Relaxed structures from a DFT study of interstitial Si near the interface of SiO2 on Si3N4

They can include metastable forms and reference structures, such as a clean host or a free molecule. Learned potentials proposed many of the starting structures, and made any amorphous part.

A periodic cell (H11N81O75Si98, charge +2), relaxed in r2SCAN:
265
Lattice="11.3 0 0 0 11.3 0 0.0291 0.0511 25.4063" pbc="T T T"
O 6.302 10.258 0.115
N 1.85 6.458 0.241
Si 7.05 8.851 0.242
O 8.574 9.131 0.25
O 9.059 5.883 0.349
Si 5.274 7.306 0.35
Si 3.219 9.755 0.321
O 10.688 10.683 0.331
N 10.756 7.889 0.416
Si 9.616 2.23 0.669
O 5.046 5.794 0.667
O 11.069 2.915 0.922
N 4.192 8.429 0.94
N 1.704 9.258 0.878
Si 1.124 1.963 1.048
Si 6.213 4.67 0.994
N 3.78 11.174 1.098
Si 3.494 3.85 1.193
N 8.3 3.098 1.29
Si 5.502 10.998 1.282
Si 10.044 6.638 1.387
O 2.551 2.564 1.478
N 6.283 1.093 1.618
N 5.095 3.483 1.63
N 6.505 7.904 1.712
N 9.259 0.849 1.821
Si 1.589 6.138 1.9
Si 10.66 11.16 1.924
N 11.252 5.539 1.968
Si 7.79 1.605 2.107
N 0.704 0.905 2.284
N 2.771 4.962 2.268
N 7.115 5.27 2.362
Si 5.011 8.569 2.515
Si 1.329 9.202 2.572
Si 5.521 2.201 2.717
Si 8.064 3.909 2.799
N 9.126 7.139 2.845
N 5.272 10.183 2.839
Si 7.383 6.879 2.928
H 10.283 9.062 2.94
N 11.004 9.77 2.854
Si 3.753 11.094 2.897
N 1.531 7.548 3.035
N 7.076 2.589 3.419
Si 11.014 4.647 3.427
H 3.482 7.178 3.526
N 2.41 10.204 3.508
N 4.286 1.337 3.612
N 0.919 3.461 3.706
N 9.52 3.88 3.717
N 4.378 7.586 3.743
Si 2.433 4.273 3.801
Si 0.72 1.74 3.859
H 9.737 1.944 4.112
N 10.464 1.336 4.452
Si 9.653 6.762 4.497
N 6.797 7.401 4.519
N 11.159 6.042 4.601
N 2.432 5.696 4.687
Si 1.351 6.939 4.699
N 1.97 1.172 4.918
N 3.458 3.562 4.973
N 8.42 5.591 5.044
Si 3.527 1.903 5.115
Si 1.897 10.744 5.1
H 7.414 2.505 5.197
Si 5.233 7.232 5.184
Si 9.031 4.067 5.44
N 0.323 10.441 5.648
Si 10.27 0.34 5.765
N 9.248 7.817 5.802
N 8.07 2.755 5.946
Si 3.303 5.02 5.94
Si 7.778 6.878 5.882
N 4.865 5.695 6.014
N 1.863 7.724 6.184
N 3.079 10.169 6.23
N 8.905 10.711 6.248
H 10.828 5.088 6.376
H 5.559 10.704 6.396
N 10.148 4.387 6.648
N 5.074 8.308 6.56
N 4.187 1.564 6.677
Si 3.358 8.553 6.793
Si 9.287 9.115 6.869
Si 4.292 11.159 6.959
N 10.723 0.88 7.296
N 2.274 5.202 7.344
Si 5.796 5.296 7.426
N 7.007 6.582 7.363
Si 0.353 10.672 7.358
Si 7.47 2.52 7.536
N 6.065 3.574 7.634
Si 1.822 6.824 7.723
N 7.701 9.188 7.735
Si 7.982 10.927 7.737
N 6.798 0.9 7.907
Si 6.339 8.163 7.854
N 10.752 9.314 7.918
N 1.63 0.248 8.118
Si 4.678 2.584 8.078
N 0.578 3.196 8.229
Si 10.243 3.834 8.226
N 3.162 7.715 8.317
Si 0.526 1.533 8.379
N 8.927 2.746 8.486
Si 1.952 4.094 8.603
N 4.218 10.872 8.687
N 4.911 5.575 8.845
N 3.264 3.124 8.862
N 0.567 6.983 8.915
Si 5.664 0.405 9.23
N 8.882 11.197 9.177
Si 0.219 8.639 9.274
Si 4.298 7.046 9.437
Si 2.588 11.004 9.41
N 5.62 8.175 9.462
Si 9.399 1.501 9.573
N 10.203 4.889 9.572
H 5.29 5.019 9.606
N 5.098 1.895 9.699
N 1.673 9.588 9.839
N 11.084 1.32 9.944
H 9.376 4.817 10.147
N 1.7 4.869 10.136
Si 0.227 5.77 10.172
N 6.466 10.681 10.297
Si 3.566 2.332 10.399
N 2.408 1.034 10.646
Si 8.056 11.211 10.665
Si 5.864 9.172 10.838
N 10.873 8.733 10.866
N 8.429 1.616 10.968
N 3.867 6.529 11.038
H 8.761 7.092 10.998
Si 0.646 0.919 11.34
Si 2.916 5.056 11.324
Si 1.143 9.264 11.433
N 3.668 3.517 11.693
Si 9.936 7.579 11.731
N 11.124 6.284 11.804
O 7.032 8.782 11.934
N 4.461 9.208 11.922
N 0.953 10.734 12.249
N 8.708 10.796 12.229
Si 3.722 7.686 12.305
N 1.997 8.039 12.335
Si 9.072 1.217 12.48
N 10.778 1.642 12.573
O 2.198 5.444 12.746
O 5.587 4.814 12.944
Si 1.122 6.644 12.864
Si 7.433 9.989 12.991
N 6.087 11.112 13.04
Si 4.517 3.595 13.233
N 9.585 8.187 13.302
Si 4.608 10.305 13.298
H 10.097 9.053 13.452
O 3.312 11.271 13.472
O 5.397 2.31 13.616
O 8.031 1.684 13.668
Si 1.757 10.869 13.732
N 4.534 7.085 13.823
O 7.376 6.819 13.924
Si 6.497 1.204 13.96
Si 5.943 6.017 13.954
Si 0.103 1.95 14.106
O 1.148 3.176 14.165
O 0.848 6.934 14.462
Si 8.386 7.984 14.509
O 1.743 9.487 14.548
O 0.942 0.637 14.603
O 3.577 3.866 14.576
N 7.559 9.491 14.642
N 4.814 9.595 14.907
O 10.226 2.224 15.159
Si 4.46 7.986 15.278
Si 1.433 8.149 15.339
Si 2.22 3.424 15.363
O 6.132 5.229 15.374
O 6.374 0.581 15.477
Si 6.284 10.241 15.613
O 9.089 7.784 15.947
O 2.938 7.75 16.032
O 2.446 2.026 16.188
O 1.497 4.465 16.441
O 5.466 7.404 16.447
O 0.52 8.535 16.597
Si 10.186 2.082 16.757
Si 6.295 5.998 16.779
O 10.567 5.923 16.924
O 8.741 1.525 17.143
O 6.182 9.947 17.215
O 1.899 10.749 17.247
O 0.084 1.143 17.26
Si 1.688 1.075 17.284
Si 9.29 6.861 17.251
Si 0.195 4.705 17.432
O 7.801 6.177 17.362
O 10.451 3.488 17.477
O 5.492 5.127 17.848
Si 1.045 9.5 17.807
Si 3.056 7.28 18.062
Si 7.968 1.755 18.532
O 4.352 0.12 18.649
O 4.701 2.816 18.62
O 7.316 3.237 18.556
O 2.142 8.503 18.566
Si 5.824 10.75 18.583
O 6.799 0.698 18.704
O 2.279 1.629 18.681
O 9.684 7.591 18.655
O 11.069 9.819 18.726
Si 5.874 3.908 18.836
O 0.692 4.969 18.95
Si 3.82 1.567 19.166
Si 9.99 8.906 19.559
O 9.012 1.434 19.712
O 8.544 9.574 19.802
O 5.997 9.793 19.889
O 5.976 4.622 20.282
Si 0.774 4.765 20.559
O 3.821 1.745 20.766
O 3.824 6.191 20.764
Si 7.311 9.775 20.846
O 1.984 3.727 20.863
O 10.644 8.782 21.048
O 1.213 6.231 21.143
Si 8.873 0.928 21.244
O 10.661 4.284 21.232
Si 5.021 5.267 21.396
O 7.585 11.245 21.518
O 10.177 0.049 21.599
Si 3.187 2.945 21.639
Si 2.631 6.751 21.723
O 2.814 8.363 21.82
O 8.806 2.339 22.045
O 7.171 8.586 21.956
O 4.323 3.998 22.115
Si 10.84 9.991 22.144
Si 9.999 3.375 22.435
O 5.834 6.261 22.367
O 1.125 10.342 22.353
O 2.572 2.247 22.931
O 11.176 2.376 22.908
Si 6.884 7.332 22.958
Si 2.172 9.289 22.988
O 2.862 6.13 23.204
O 8.237 6.51 23.302
O 10.109 9.519 23.52
Si 1.231 2.61 23.721
O 9.404 4.261 23.662
O 1.201 8.27 23.796
O 1.141 4.236 24.039
O 3.246 9.851 24.08
Si 8.439 5.321 24.405
Si 2.281 5.318 24.466
N 6.326 7.866 24.504
H 9.478 1.793 24.712
O 1.304 1.537 24.93
O 7.009 4.719 24.938
O 3.406 4.317 25.052
Si 10.104 9.375 25.128
Si 1.111 7.989 25.37

A periodic cell (H11N81O75Si98, charge +2), relaxed in r2SCAN:
265
Lattice="11.3 0 0 0 11.3 0 0.0291 0.0511 25.4063" pbc="T T T"
O 6.298 10.156 0.139
Si 6.867 8.639 0.249
N 1.792 6.482 0.333
Si 3.214 9.749 0.324
O 10.502 10.597 0.314
O 8.993 5.916 0.375
N 10.716 7.873 0.42
Si 9.63 2.26 0.684
O 4.982 5.931 0.781
N 4.183 8.377 0.814
O 11.086 2.953 0.926
N 1.671 9.281 0.875
Si 1.154 2.02 1.062
Si 6.118 4.812 1.08
N 3.775 11.163 1.098
N 8.299 3.108 1.277
Si 3.476 3.835 1.32
Si 5.509 10.926 1.287
Si 10.011 6.626 1.413
N 6.263 1.054 1.615
O 2.559 2.543 1.671
N 5.085 3.524 1.718
N 9.262 0.878 1.822
N 6.628 7.974 1.829
Si 10.617 11.132 1.881
N 11.207 5.512 1.991
Si 1.527 6.138 1.958
Si 7.773 1.607 2.07
N 0.675 0.885 2.218
N 2.717 4.971 2.332
N 7.107 5.295 2.424
Si 5.03 8.426 2.377
Si 1.3 9.198 2.575
Si 5.517 2.17 2.724
Si 8.036 3.904 2.79
N 5.207 10.063 2.805
N 9.153 7.114 2.902
N 10.977 9.775 2.852
Si 3.759 11.027 2.891
Si 7.397 6.933 2.95
H 10.264 9.06 2.955
N 1.476 7.547 3.07
N 7.076 2.562 3.408
Si 10.983 4.613 3.441
H 3.629 6.883 3.464
N 2.384 10.184 3.512
N 4.307 1.274 3.638
N 0.883 3.425 3.737
N 9.494 3.843 3.719
N 4.404 7.489 3.688
Si 0.708 1.696 3.831
Si 2.387 4.244 3.846
H 9.714 1.833 4.069
N 10.464 1.28 4.45
Si 9.662 6.711 4.535
N 11.166 5.989 4.637
N 6.831 7.375 4.586
N 2.421 5.67 4.734
Si 1.343 6.917 4.715
N 1.955 1.14 4.914
N 3.435 3.522 4.996
Si 3.522 1.86 5.107
N 8.445 5.538 5.117
Si 1.893 10.712 5.094
H 7.409 2.446 5.194
Si 5.247 7.202 5.153
Si 9.033 3.997 5.435
N 0.327 10.394 5.669
Si 10.28 0.296 5.772
Si 7.791 6.827 5.923
N 9.272 7.762 5.857
N 8.063 2.689 5.952
Si 3.313 4.983 5.957
N 4.872 5.659 6.023
N 1.85 7.696 6.212
N 3.075 10.137 6.239
H 10.885 4.943 6.329
N 8.92 10.668 6.277
H 5.565 10.667 6.411
N 10.198 4.254 6.621
N 5.066 8.265 6.56
N 4.176 1.525 6.692
Si 3.354 8.517 6.788
Si 9.295 9.068 6.894
Si 4.292 11.12 6.961
N 10.738 0.837 7.312
N 2.282 5.163 7.379
Si 5.8 5.258 7.427
N 7.011 6.539 7.405
Si 0.363 10.626 7.37
Si 7.471 2.474 7.539
N 6.067 3.53 7.654
Si 1.825 6.787 7.732
Si 7.987 10.883 7.748
Si 6.335 8.121 7.843
N 7.701 9.15 7.763
N 6.803 0.855 7.929
N 10.764 9.28 7.959
Si 4.679 2.54 8.083
N 1.636 0.189 8.156
Si 10.255 3.775 8.216
N 0.59 3.141 8.274
N 3.16 7.687 8.328
Si 0.538 1.479 8.398
N 8.928 2.702 8.501
Si 1.957 4.048 8.623
N 4.231 10.828 8.701
N 4.904 5.525 8.849
N 3.268 3.078 8.891
N 0.588 6.946 8.953
Si 5.674 0.362 9.24
N 8.887 11.159 9.197
Si 0.243 8.599 9.299
Si 4.294 7.001 9.421
Si 2.612 10.947 9.429
N 5.621 8.126 9.466
Si 9.414 1.461 9.582
N 10.21 4.841 9.565
H 5.291 4.976 9.609
N 5.104 1.849 9.722
N 1.705 9.535 9.891
N 11.097 1.262 9.974
H 9.329 4.866 10.057
N 1.685 4.803 10.173
Si 0.227 5.721 10.178
N 6.477 10.645 10.323
Si 3.571 2.275 10.407
N 2.425 0.97 10.689
Si 8.069 11.177 10.68
Si 5.887 9.122 10.823
N 10.899 8.692 10.899
N 8.456 1.577 10.994
N 3.84 6.476 11.025
H 8.776 7.058 11.027
Si 2.902 5.006 11.342
Si 0.672 0.863 11.357
Si 1.162 9.215 11.472
N 3.653 3.462 11.723
Si 9.958 7.545 11.749
N 11.139 6.244 11.824
O 7.046 8.729 11.941
N 4.479 9.152 11.907
Si 3.752 7.628 12.279
N 0.943 10.672 12.31
N 8.721 10.757 12.257
N 2.03 8.016 12.439
Si 9.093 1.178 12.502
N 10.817 1.612 12.606
O 2.21 5.406 12.791
O 5.654 4.705 12.904
Si 1.122 6.603 12.893
Si 7.446 9.932 12.998
N 6.096 11.046 13.058
Si 4.553 3.52 13.21
N 9.623 8.178 13.319
Si 4.628 10.223 13.283
H 10.098 9.071 13.422
O 3.32 11.147 13.503
O 5.388 2.226 13.636
O 8.033 1.641 13.684
N 4.675 7.008 13.727
Si 1.765 10.789 13.776
Si 6.056 5.932 13.869
O 7.488 6.736 13.903
Si 6.511 1.135 13.972
Si 0.131 1.909 14.136
O 1.044 3.249 14.392
O 0.769 6.894 14.493
Si 8.429 7.95 14.515
O 1.104 0.689 14.602
O 3.607 3.77 14.607
N 7.545 9.42 14.659
O 1.637 9.478 14.743
N 4.805 9.509 14.905
O 10.222 1.99 15.177
Si 4.568 7.877 15.179
O 6.214 5.146 15.298
Si 2.28 3.341 15.415
Si 1.464 8.041 15.382
O 6.376 0.514 15.491
Si 6.268 10.177 15.639
O 3.011 7.354 15.793
O 9.119 7.769 15.975
O 2.348 2.044 16.386
O 5.537 7.332 16.373
O 1.771 4.767 16.507
Si 6.336 5.928 16.697
Si 10.292 1.943 16.771
O 10.448 5.785 16.854
O 0.94 8.155 16.9
O 8.782 1.75 17.195
Si 2.883 6.096 17.198
O 6.119 9.915 17.242
O 0.063 0.862 17.294
O 10.959 3.306 17.325
Si 9.26 6.824 17.267
Si 1.669 0.897 17.437
Si 0.211 4.762 17.449
O 7.795 6.107 17.358
O 1.994 10.569 17.471
O 5.421 5.076 17.689
Si 1.246 9.26 18.119
O 4.611 2.803 18.376
O 6.876 0.678 18.615
Si 7.97 1.817 18.578
O 7.225 3.256 18.64
Si 5.852 10.76 18.616
O 9.665 7.511 18.677
O 11.094 9.673 18.677
O 4.4 0.168 18.767
O 2.243 1.516 18.814
Si 5.748 3.893 18.763
O 0.613 5.162 18.925
Si 3.822 1.624 19.181
O 2.121 8.386 19.189
Si 9.987 8.862 19.564
O 9.055 1.514 19.716
O 8.574 9.596 19.774
O 6.054 9.844 19.935
O 5.694 4.671 20.155
O 3.819 6.578 20.242
Si 2.51 7.506 20.544
Si 0.761 4.997 20.57
O 3.963 2.125 20.701
O 1.899 3.856 20.691
Si 7.384 9.854 20.875
O 1.307 6.48 20.965
O 10.658 8.777 21.038
Si 4.835 5.639 21.129
Si 8.97 1.009 21.262
O 10.667 4.547 21.287
O 7.659 0.051 21.484
Si 3.155 3.255 21.54
O 10.241 0.077 21.596
O 2.89 8.522 21.731
O 8.952 2.433 22.031
O 4.015 4.549 22.005
O 5.811 6.568 21.971
O 7.298 8.722 22.018
Si 10.852 9.986 22.155
O 1.126 10.31 22.375
Si 10.041 3.558 22.483
O 2.642 2.45 22.804
Si 6.827 7.42 22.899
O 11.288 2.678 22.98
Si 2.191 9.258 22.994
O 8.102 6.493 23.277
O 10.123 9.47 23.486
Si 1.4 2.938 23.693
O 9.342 4.346 23.704
O 1.452 4.625 23.711
O 1.276 8.177 23.785
O 3.67 6.555 23.988
O 3.231 9.867 24.074
N 6.105 7.799 24.395
Si 8.327 5.374 24.45
Si 2.533 5.513 24.572
H 9.538 1.825 24.718
O 1.5 1.873 24.904
O 6.909 4.78 25.009
Si 4.692 7.179 25.132
Si 9.955 9.276 25.087
O 3.333 4.236 25.173
O 8.435 8.889 25.331
Si 1.072 8.004 25.382

A periodic cell (H11N81O75Si98, charge +2), relaxed in r2SCAN:
265
Lattice="11.3 0 0 0 11.3 0 0.0291 0.0511 25.4063" pbc="T T T"
Si 1.014 7.948 0.005
O 6.278 10.145 0.138
O 8.974 5.915 0.346
N 1.772 6.481 0.345
Si 6.842 8.628 0.251
Si 3.2 9.74 0.346
O 10.473 10.583 0.315
N 10.687 7.864 0.427
Si 9.616 2.253 0.687
O 4.967 5.917 0.776
N 4.163 8.366 0.821
O 11.077 2.942 0.909
N 1.651 9.279 0.881
Si 1.141 2.006 1.051
Si 6.102 4.797 1.088
N 3.763 11.156 1.101
N 8.291 3.108 1.282
Si 3.459 3.824 1.322
Si 5.498 10.921 1.292
Si 9.985 6.608 1.414
N 6.253 1.05 1.611
O 2.547 2.525 1.654
N 5.069 3.513 1.718
N 9.246 0.872 1.816
N 6.61 7.961 1.824
Si 10.6 11.126 1.886
N 11.185 5.498 1.988
Si 1.506 6.128 1.972
Si 7.761 1.605 2.073
N 0.663 0.873 2.206
N 2.697 4.957 2.33
N 7.095 5.286 2.421
Si 5.018 8.417 2.389
Si 1.285 9.194 2.591
Si 5.504 2.162 2.729
Si 8.026 3.899 2.803
N 5.198 10.056 2.804
N 9.136 7.105 2.895
N 10.96 9.768 2.851
Si 3.748 11.023 2.901
Si 7.381 6.924 2.957
H 10.247 9.057 2.974
N 1.46 7.54 3.074
N 7.062 2.556 3.408
Si 10.971 4.603 3.449
H 3.612 6.881 3.478
N 2.375 10.178 3.514
N 4.297 1.266 3.636
N 0.872 3.414 3.731
N 9.484 3.833 3.729
N 4.393 7.481 3.693
Si 0.701 1.685 3.831
Si 2.374 4.235 3.853
H 9.716 1.854 4.096
N 10.456 1.262 4.439
Si 9.651 6.707 4.534
N 11.155 5.983 4.631
N 6.819 7.377 4.582
N 2.413 5.664 4.731
Si 1.334 6.911 4.73
N 1.951 1.132 4.906
N 3.428 3.516 4.992
Si 3.516 1.855 5.114
N 8.427 5.539 5.103
Si 1.888 10.705 5.105
H 7.41 2.441 5.208
Si 5.237 7.199 5.164
Si 9.024 4.005 5.455
N 0.322 10.388 5.669
Si 10.277 0.29 5.776
N 9.266 7.76 5.849
Si 7.782 6.829 5.923
N 8.067 2.687 5.958
Si 3.308 4.979 5.961
N 4.868 5.653 6.02
N 1.845 7.69 6.217
N 3.076 10.13 6.234
N 8.918 10.661 6.272
H 10.848 4.99 6.366
H 5.563 10.663 6.399
N 5.062 8.263 6.561
N 4.176 1.519 6.685
N 10.169 4.292 6.651
Si 3.351 8.511 6.798
Si 9.294 9.064 6.897
Si 4.294 11.114 6.96
N 10.738 0.837 7.308
N 2.281 5.156 7.374
Si 5.795 5.253 7.432
N 7.005 6.537 7.401
Si 0.357 10.621 7.376
Si 7.472 2.471 7.55
N 6.067 3.526 7.648
Si 1.825 6.778 7.744
Si 7.986 10.88 7.746
N 7.7 9.145 7.755
N 6.802 0.851 7.92
Si 6.333 8.121 7.853
N 10.761 9.27 7.956
N 1.635 0.187 8.148
Si 4.68 2.534 8.085
Si 10.253 3.782 8.24
N 0.588 3.143 8.266
N 3.163 7.678 8.329
Si 0.537 1.479 8.4
N 8.93 2.701 8.507
Si 1.96 4.044 8.627
N 4.229 10.822 8.693
N 3.268 3.067 8.883
N 4.903 5.524 8.851
N 0.584 6.933 8.954
Si 5.673 0.354 9.237
N 8.889 11.157 9.187
Si 0.239 8.589 9.303
Si 4.299 7.001 9.434
Si 2.608 10.945 9.428
N 5.622 8.129 9.469
Si 9.415 1.456 9.588
N 10.221 4.835 9.597
H 5.288 4.973 9.611
N 5.107 1.843 9.712
N 1.7 9.53 9.878
N 11.099 1.259 9.972
H 9.362 4.821 10.127
N 1.709 4.806 10.169
Si 0.246 5.715 10.204
N 6.479 10.636 10.311
Si 3.577 2.276 10.412
N 2.428 0.968 10.678
Si 8.069 11.168 10.673
Si 5.88 9.123 10.836
N 10.905 8.672 10.901
N 8.45 1.568 10.991
N 3.862 6.486 11.034
H 8.795 7.029 11.066
Si 2.933 5.005 11.341
Si 0.673 0.85 11.362
Si 1.174 9.202 11.469
N 3.686 3.464 11.708
Si 9.982 7.523 11.773
N 11.172 6.232 11.851
O 7.043 8.725 11.947
N 4.476 9.173 11.915
N 8.729 10.739 12.234
Si 3.763 7.637 12.3
N 0.956 10.663 12.295
N 2.04 8.008 12.425
Si 9.104 1.157 12.491
N 10.806 1.583 12.603
O 2.249 5.396 12.783
O 5.646 4.739 12.908
Si 1.166 6.59 12.924
Si 7.452 9.938 12.991
N 6.108 11.068 13.047
Si 4.561 3.536 13.225
N 9.653 8.152 13.341
Si 4.624 10.257 13.295
H 10.165 9.02 13.476
O 3.286 11.148 13.534
O 5.442 2.254 13.604
O 8.082 1.622 13.698
N 4.666 7.038 13.753
Si 1.728 10.752 13.797
Si 6.035 5.951 13.895
O 7.479 6.749 13.937
Si 6.54 1.154 13.959
Si 0.147 1.885 14.125
O 1.229 3.082 14.178
O 0.902 6.845 14.534
Si 8.443 7.955 14.525
O 0.947 0.564 14.649
O 3.647 3.766 14.608
O 1.593 9.433 14.722
N 7.595 9.45 14.651
N 4.863 9.556 14.895
O 10.313 2.211 15.217
Si 4.571 7.926 15.209
O 6.209 5.128 15.315
Si 2.289 3.315 15.383
Si 1.596 7.999 15.426
O 6.411 0.546 15.485
Si 6.312 10.206 15.605
O 3.118 7.637 15.92
O 9.134 7.785 15.989
O 2.463 1.903 16.239
O 5.699 7.404 16.3
O 1.581 4.386 16.451
Si 6.389 5.965 16.668
Si 10.289 1.992 16.801
O 10.521 5.768 16.797
O 0.864 8.2 16.876
O 8.789 1.576 17.162
Si 9.335 6.776 17.221
O 6.176 9.965 17.231
O 0.113 0.923 17.267
Si 1.722 0.93 17.336
O 7.861 6.072 17.337
Si 0.25 4.665 17.375
O 2.027 10.576 17.468
O 10.675 3.337 17.59
O 5.477 5.218 17.769
Si 1.192 9.307 17.983
O 4.691 2.828 18.341
Si 8.006 1.82 18.538
O 7.29 3.286 18.564
Si 3.979 7.723 18.647
Si 5.879 10.797 18.587
O 6.866 0.73 18.706
O 2.287 1.563 18.72
Si 5.817 3.931 18.693
O 9.731 7.481 18.656
O 4.414 0.176 18.757
O 11.176 9.656 18.797
O 0.614 5.17 18.875
Si 3.852 1.662 19.107
O 2.294 8.268 19.119
Si 10.006 8.795 19.576
O 9.063 1.538 19.715
O 8.596 9.536 19.786
O 6.054 9.811 19.885
O 3.786 6.688 20.115
O 5.734 4.651 20.152
Si 0.639 4.879 20.463
O 3.94 2.16 20.644
O 1.769 3.75 20.659
Si 2.32 7.441 20.666
Si 7.38 9.825 20.846
O 1.233 6.354 20.997
Si 4.878 5.587 21.108
O 10.682 8.713 21.062
Si 8.951 0.984 21.236
O 10.562 4.485 21.228
O 7.643 11.318 21.45
Si 3.067 3.233 21.471
O 10.216 11.332 21.56
O 2.793 8.482 21.753
O 3.852 4.63 21.856
O 5.718 6.626 21.932
O 7.261 8.7 21.996
O 8.917 2.37 22.067
Si 10.825 9.963 22.155
O 1.1 10.312 22.383
Si 9.998 3.517 22.472
O 2.647 2.483 22.798
Si 6.79 7.421 22.902
O 11.281 2.68 22.953
Si 2.136 9.272 23.049
O 8.027 6.439 23.238
O 10.099 9.457 23.486
Si 1.384 2.942 23.687
O 9.312 4.33 23.683
O 1.425 4.627 23.719
O 1.235 8.172 23.805
O 3.64 6.545 23.988
O 3.216 9.858 24.082
Si 8.296 5.348 24.442
N 6.068 7.794 24.387
Si 2.502 5.505 24.59
H 9.516 1.824 24.718
O 1.487 1.865 24.885
O 6.881 4.758 25.005
Si 4.663 7.168 25.142
Si 9.926 9.264 25.093
O 3.315 4.23 25.172
O 8.403 8.863 25.292
